Calculated properties

When monoclinic Al3InS4 (P2/m) is calculated with r2SCAN+rVV10, the bulk modulus is 30 GPa.
We ran DFT-r2SCAN on rhombohedral N6Sc8Zr7 (R-3m) and found that its bulk modulus is 119 GPa.
We ran DFT-r2SCAN on orthorhombic HoPt (Pnma) and found that its bulk modulus is 117 GPa.
When trigonal BrCd2PSe2Zn2 (P-3m1) is calculated with r2SCAN+rVV10, the bulk modulus is 58 GPa.
When Fe2VO4(AsO4) (Pmmn) is calculated with r2SCAN+U, the bulk modulus is 97 GPa.
We ran r2SCAN+rVV10 on AcSi2 (P42/mmc) and found that its bulk modulus is 75 GPa.
We ran DFT-r2SCAN on rhombohedral Lu2Se4Zn (R-3m) and found that its bulk modulus is 62 GPa.
We ran DFT-r2SCAN on tetragonal Au2Co2Ta2W (I4/mmm) and found that its bulk modulus is 198 GPa.
We ran DFT-r2SCAN on MoC (P213) and found that its bulk modulus is 273 GPa.
When tetragonal Ga6KPt (P4/mmm) is calculated with r2SCAN+rVV10, the bulk modulus is 69 GPa.
When trigonal CsHf2N6YZr2 (P-3m1) is calculated with DFT-PBEsol, the bulk modulus is 170 GPa.
When orthorhombic EuO48Sn22W (Cmm2) is calculated with DFT-r2SCAN, the bulk modulus is 193 GPa.
When rhombohedral F2O3Sr4 (R-3m) is calculated with DFT-r2SCAN, the bulk modulus is 84 GPa.
We ran DFT-r2SCAN on La2SnSe (R-3m) and found that its bulk modulus is 54 GPa.
We ran DFT-r2SCAN on orthorhombic Al2FeSi2W (Pmma) and found that its bulk modulus is 184 GPa.
When trigonal B6In5LaO18 (P-3) is calculated with DFT-r2SCAN, the bulk modulus is 164 GPa.